First-principles data

We ran HSE06 on a sheet of In2Ga2Te2SeS and found that its electron affinity is 4.0 eV.
When a two-dimensional crystal of monoclinic Sb2SeTe2 (Pm) (2L) is calculated with LDA (remark: doubtful), the VBM depth below vacuum is 5.0 eV.
We ran r²SCAN on the (11-20) face of hexagonal TiNbN2 (P-6m2) (5.8 Å thick layer) and found that its WF is 4.1 eV.
We ran PBE on the (11-20) surface of ScInN2 (P3m1) (3.6 Å film) and found that its electron affinity is 3.0 eV.
We ran HSE06 on a two-dimensional crystal of hexagonal BP (P63/mmc) (4L) and found that its electron affinity is 4.9 eV.
We ran PBEsol on the (0001) face of hexagonal Pd3Zn (P63/mmc) (4.5 Å thick layer) and found that its WF is 5.0 eV.
We ran PBE on WN (P63mc) and found that its unit-cell edge length a is 2.916 Å, its lattice constant c is 6.454 Å, its ρ_calc is 13.83 g cm⁻³, its average nearest-neighbour interatomic distance is 2.004 Å and its smallest interatomic separation is 2.004 Å. In experiments on WN (hexagonal, P-6m2), the density is 15940 kg/m³, or 15.94 g/cm³.
We ran MACE-MPA-0 (machine-learned potential) on NiPb3P4 (I-42m) (remark: without LO-TO splitting) and found that its ω_max(Γ) is 302 cm⁻¹.
When the (100) face of monoclinic Na5Cl3Br2 (C2/m) (9.1 Å thick layer) is calculated with HSE06@PBE, the VBM depth below vacuum is 7.3 eV.
When AlCu (R-3m) is calculated with PBE, the D(E) averaged from about 0.2 eV below to about 0.2 eV above E_F is 0.307 states/eV per atom and the ⟨v_F⟩ is 9.676 10⁵ m/s.
We ran PBEsol on the N(O) defect (site 4 of 4) in monoclinic MgZn3O4 (Pm) (doped with 25% nitrogen) (remark: doubtful) and found that its total magnetic moment per cell is 0.098 μB and its largest atomic spin magnetic moment is 0.025 μB.
When monoclinic Hf6ZrTiN8 (Cm) is calculated with optB88-vdW (remark: doubtful: it includes the strain energy of another functional's geometry), the E_f is -2.0 eV per atom.
We ran PBE on the (10-10) face of trigonal MnNiTe2 (P-3m1) (13.9 Å thick layer) and found that its D(E) averaged from about 0.2 eV below to about 0.2 eV above E_F is 0.527 states/eV per atom, its electron spin polarization in an energy window around E_F is 12.47 % and its largest atomic spin magnetic moment is 3.625 μB.
We ran PBEsol on Ti substituting for V in LiVF3 (R3c) (12.5% Ti) and found that its unit-cell edge length a is 5.154 Å, its lattice constant c is 14.05 Å, its mean distance between the dopant and its 6 nearest neighbours is 2.087 Å and its volumetric strain based on volume per atom is 0.608 %.
When the Nb(Hf) defect (site 3 of 4) in trigonal Hf4S2Se3Te3 (P3m1) (substituted fraction x = 1/12) is calculated with PBE+D3(BJ), the energy of substitution is 1.6 eV.
We ran PBE on Pb substituting for Sn in Hf2CSn MAX phase (P63/mmc) (12.5% Pb) (remark: doubtful) and found that its D(E) averaged from about 0.4 eV below to about 0.4 eV above E_F is 0.369 states/eV per atom.
When a neutral C vacancy (next to 4 Ti and 2 W) in Ti3WC2 (Ima2) (24-atom cell) is calculated with r²SCAN, the average outward displacement of the defect's nearest neighbors is 0.000 Å and the displacement d_max of the most displaced host atom is 0.089 Å.
We ran LDA on the Sb(Cd) defect in rhombohedral CdZn3S3Se (R3m) (substituted fraction x = 1/4) and found that its total magnetic moment per cell is 0.982 μB and its largest atomic spin magnetic moment is 0.496 μB.
When the V(Ge)^{×} defect (site 1 of 5) in monoclinic Ge7C (C2/m) (32 atoms per supercell) is calculated with r²SCAN+rVV10, the D(E) averaged from about 0.4 eV below to about 0.4 eV above E_F is 0.150 states/eV per atom.
When rhombohedral NaLiTaNbO6 (R3) is calculated with MACE-MPA-0 (machine-learned potential), the elastic tensor component C44 is 20.21 GPa, the maximum phonon frequency at Γ (simulation cell) is 769.6 cm⁻¹, the E_mix (ref. NaLiNb2O6 and NaLiTa2O6, both R3) is -2.264 meV per atom, the ν_VRH is 0.291, the polycrystalline longitudinal sound velocity is 4.812 km/s and the polycrystalline transverse sound velocity is 2.612 km/s.
When the (10-10) face of ω-Ti (6.6 Å thick layer) is calculated with PBEsol (remark: doubtful: it includes the strain energy of another functional's geometry), the surface energy σ is 2.6 J m⁻². Experiment gives Ti (P63/mmc) a mean surface energy of 1.7 J/m².
We ran MEAM (force field) on trigonal Co2Cu (P-3m1) and found that its Voigt–Reuss–Hill shear modulus is 70.24 GPa, its modulus of elasticity (Hill average) is 188.0 GPa, its elastic tensor component C11 is 307.0 GPa, its elastic tensor component C12 is 146.8 GPa, its elastic tensor component C13 is 137.4 GPa and its elastic tensor component C33 is 284.2 GPa.
When the (100) face of tetragonal Mg2SnSiN4 (I-4) (4.7 Å thick layer) is calculated with PBE+D3, the electron affinity is 3.6 eV.
We ran SevenNet-l3i5+D3(BJ) (machine-learned potential) on tetragonal HfTiO4 (I41/amd) and found that its mean atomic volume is 12 Å3/atom.
When the V(As)^{×} defect (site 3 of 3) in monoclinic Ga5As3Sb2 (Cm) (30 atoms per supercell) is calculated with PBEsol+D3 (remark: doubtful), the total magnetic moment per cell is 0.001 μB and the largest atomic spin magnetic moment is 0.000 μB.
When rhombohedral HfNiSi4 (R-3m) is calculated with optB88-vdW, the D(E) averaged from about 0.2 eV below to about 0.2 eV above E_F is 0.330 states/eV per atom.
When a two-dimensional crystal of 1T-TiSe2 (2L) is calculated with LDA, the WF is 5.6 eV.
We ran PBE on triclinic Cd4Hg2SSe5 (P1) (remark: doubtful: the gap is so narrow that the bands may be crossed or inverted) and found that its computed electronic band gap is 0.0 eV.
When the (001) face of monoclinic Nb5Se2S2 (C2/m) (13.8 Å thick layer) is calculated with PET-MAD-S 1.6 (machine-learned potential), the surface energy σ is 0.7 J m⁻².
When rhombohedral ZnGeN2 (R3m) is calculated with PBE, the Voigt–Reuss–Hill shear modulus is 74.43 GPa, the modulus of elasticity (Hill average) is 190.7 GPa, the elastic tensor component C11 is 262.6 GPa, the elastic tensor component C12 is 106.7 GPa and the elastic tensor component C13 is 70.24 GPa.
We ran PBEsol on the (111) face of K2PtCl6-type Rb2TiCl6 (22.8 Å thick layer) and found that its average nearest-neighbour interatomic distance is 2.586 Å, its slab thickness d between the centres of the outermost atoms is 19.95 Å and its smallest interatomic separation is 2.325 Å.
When the Ag(Cd) defect in trigonal CdMgSSe (P3m1) (substituted fraction x = 1/9) is calculated with rSCAN (remark: doubtful), the total magnetic moment per cell is 1 μB and the largest atomic spin magnetic moment is 0.173 μB.